Computed values

scandium indium nitride (ScInN2) in No. 156, V_{In}^0, 36-atom supercell at -2% (0001) epitaxial strain by PW91 → total spin moment ms of the cell 3 Bohr magnetons, maximum spin magnetic moment on a single atom 0.614 Bohr magnetons
tin silicide (SnSi9) in No. 8, V_{Si}^0 (site 6 of 9), 30 atoms per supercell by revTPSS (remark: doubtful: the moment doesn't fit the electron count, so bands are partly filled on this k-mesh) → total spin moment ms of the cell 0.667 Bohr magnetons, maximum spin magnetic moment on a single atom 0.078 Bohr magnetons
stannite Cu2ZnSnSe4, I_{Se}, substituted fraction x = 1/20 by r²SCAN (remark: doubtful) → total spin moment ms of the cell 0.250 Bohr magnetons, maximum spin magnetic moment on a single atom 0.032 Bohr magnetons
RbKBrI in R3m, Se substituting for Br, 1 in 7 by LDA → total spin moment ms of the cell 1 Bohr magnetons, maximum spin magnetic moment on a single atom 0.452 Bohr magnetons
Cr2F3Cl3, Co_{Cr} in a sheet, 25% Co substitution by PBEsol (remark: doubtful: the moment doesn't fit the electron count, so bands are partly filled on this k-mesh) → total spin moment ms of the cell 11.91 Bohr magnetons, maximum spin magnetic moment on a single atom 2.693 Bohr magnetons
Zn6S2Se3Te in No. 156, Sb_{Se} (site 1 of 3), substituted fraction x = 1/9 by LDA (remark: doubtful) → total spin moment ms of the cell 0.243 Bohr magnetons, maximum spin magnetic moment on a single atom 0.099 Bohr magnetons
Si in I-43m, Ga substituting for Si (site 2 of 4), 1 in 46 by SCC-DFTB (tight binding) → total spin moment ms of the cell 0.983 Bohr magnetons, maximum spin magnetic moment on a single atom 0.137 Bohr magnetons
In2GaPAs2 in No. 44, Ti_{In} (next to 4 As), substituted fraction x = 1/10 by PBEsol (remark: doubtful: the moment doesn't fit the electron count, so bands are partly filled on this k-mesh) → total spin moment ms of the cell 0.750 Bohr magnetons, maximum spin magnetic moment on a single atom 0.682 Bohr magnetons
barium cadmium fluoride (Ba3CdF8) in No. 6, La_{Ba} (site 1 of 3), substituted fraction x = 1/6 by PBE+D3(BJ) (remark: doubtful) → total spin moment ms of the cell 0.249 Bohr magnetons, maximum spin magnetic moment on a single atom 0.066 Bohr magnetons
wolframite-type InVO4 in No. 13, v_{V}^0, 24 atoms per supercell by PBEsol+U → total spin moment ms of the cell 5 Bohr magnetons, maximum spin magnetic moment on a single atom 0.757 Bohr magnetons
cadmium platinum fluoride (CdPtF6) in No. 148, Ga_{Cd}, substituted fraction x = 1/4 by PBE (remark: doubtful) → total spin moment ms of the cell 1 Bohr magnetons, maximum spin magnetic moment on a single atom 0.506 Bohr magnetons
TiSi3C4 in No. 156, N_{C} (site 4 of 4), substituted fraction x = 1/16 by HSE03 (remark: doubtful) → total spin moment ms of the cell 0.500 Bohr magnetons, maximum spin magnetic moment on a single atom 0.138 Bohr magnetons